Simulation summary

According to HSE06, the (100) surface of RhGeTe (Pbca) (9.5 Å slab) has an EA of 4.70 eV.